DFT results

Formula, Space group, Functional, Result
Na2FeH2F8, C2/m, r2SCAN+U, electron effective mass along a direction 17° from the reciprocal axis c* 4.1 m0; electron m* (∥ b) 9.8 m0
Na2CoF4, Pbam, r2SCAN+U, electron effective mass along c 13 m0
C8H18N2NiS2, Pc, r2SCAN+rVV10, electron effective mass along c 3.4 m0; electron effective mass perpendicular to the bc plane 11 m0
Cs6O2BrCl, R3, r2SCAN+rVV10, electron effective mass in the ab plane 0.40 m0; electron effective mass along c 0.38 m0
C4H6F4Li2N2O11S4, P-1, r2SCAN+rVV10, electron effective mass at 17° from the a axis 41 m0
Ag2EuTe2, P-3m1, r2SCAN+rVV10, electron effective mass in the ab plane 0.12 m0; electron effective mass along c 0.089 m0
UThNa2N4, P2/m, r2SCAN, electron m* (∥ b) 3.7 m0; effective mass of electrons at an angle of 18° to the crystallographic c axis 5.8 m0; effective mass of conduction electrons along a direction inclined 18° to the reciprocal lattice vector a* 16 m0
C12H8Ag2N8O6, C2/c, r2SCAN+rVV10, electron m* at 10° relative to [101] 1.5 m0; electron m* at 6° relative to [10−1] 7.3 m0
CdMgPbF6, P-31c, r2SCAN, electron effective mass in the ab plane 0.65 m0; electron effective mass along c 0.80 m0
Zn2SrF6, P-31m, r2SCAN, electron effective mass in the ab plane 0.52 m0; electron effective mass along c 0.58 m0
Ra3Bi2O6, I4/mmm, r2SCAN, electron effective mass in the ab plane 0.43 m0; electron effective mass along c 5.6 m0
TaFeLi4O6, C2, r2SCAN+U, electron m* (∥ b) 16 m0; effective mass of electrons at an angle of 10° to the crystallographic c axis 26 m0; effective mass of conduction electrons along a direction inclined 10° to the reciprocal lattice vector a* 33 m0
PdAgNaF6, P-31c, r2SCAN, electron effective mass in the ab plane 5.1 m0; electron effective mass along c 2.2 m0
HgAg2SiSe2S2, Fmm2, r2SCAN, electron m* (∥ b) 0.10 m0; electron effective mass me* along the a direction 0.16 m0; electron effective mass along c 0.21 m0
Dy3SmLi4S8, R-3m, r2SCAN, electron effective mass in the ab plane 0.48 m0; electron effective mass along c 0.60 m0
Lu2O2S, P-3m1, r2SCAN, electron effective mass in the ab plane 0.62 m0; electron effective mass along c 0.78 m0
InSeO3F, P2_1/m, r2SCAN, electron m* (∥ b) 0.41 m0; electron m* at 10° relative to [10−1] 0.53 m0; electron m* at 12° relative to [101] 1.4 m0
In3Y2NdSe6, C2/m, r2SCAN+rVV10, electron effective mass me* along the a direction 0.48 m0; electron m* (∥ b) 0.52 m0; out-of-plane (⊥ ab) electron effective mass m* 5.8 m0
Ta2MnO6, Pbcn, r2SCAN+U, electron effective mass me* along the a direction 0.90 m0; electron effective mass along c 4.5 m0
BiMo2O10, P2_1/m, r2SCAN+rVV10, electron m* at 2° relative to [101] 9.6 m0; electron m* at 3° relative to [10−1] 30 m0; electron m* (∥ b) 32 m0
RhPbRbCl6, P312, r2SCAN+rVV10, electron effective mass in the ab plane 5.4 m0; electron effective mass along c 3.3 m0
perovskite-type NbRbO3, Amm2, r2SCAN, electron effective mass me* along the a direction 0.43 m0; electron effective mass along c 0.89 m0; electron m* (∥ b) 1.2 m0
ZnAg2SrF6, P2_1/c, r2SCAN, electron m* (∥ b) 0.48 m0; electron effective mass at 16° from the a axis 0.49 m0; electron effective mass along a direction 16° from the reciprocal axis c* 0.52 m0
Tl2Ag3P3O12, C2/c, r2SCAN, effective mass of electrons at an angle of 7° to the crystallographic c axis 0.38 m0; electron m* (∥ b) 0.40 m0; effective mass of conduction electrons along a direction inclined 7° to the reciprocal lattice vector a* 0.44 m0
C14H12F2N6O2S, P-1, r2SCAN+rVV10, electron effective mass me* (8° off the b-axis) 3.7 m0; electron effective mass at 5° from the a axis 9.4 m0
Mo3WSe4S4, P3m1, r2SCAN+rVV10, electron effective mass in the ab plane 0.43 m0
PtAcCsO3, C2/m, r2SCAN, electron m* (∥ b) 0.14 m0; electron effective mass at 2° from the a axis 2.6 m0
Ba3Zn2B3O9F, Pnma, r2SCAN, electron effective mass along c 0.45 m0; electron effective mass me* along the a direction 0.57 m0; electron m* (∥ b) 0.59 m0
WScCa2O6, P2_1/c, r2SCAN+U, electron m* (∥ b) 0.63 m0; electron effective mass me* along the a direction 0.84 m0; out-of-plane (⊥ ab) electron effective mass m* 42 m0
Pb3SrBr8, R-3m, r2SCAN+rVV10, electron effective mass in the ab plane 0.48 m0
CsCmO2, P6_3/mmc, r2SCAN, electron effective mass in the ab plane 0.45 m0; electron effective mass along c 0.77 m0
ZrCs2Ge2O7, C2/c, r2SCAN, electron effective mass at 2° from the a axis 0.47 m0; electron m* (∥ b) 0.52 m0; electron effective mass along a direction 2° from the reciprocal axis c* 1.0 m0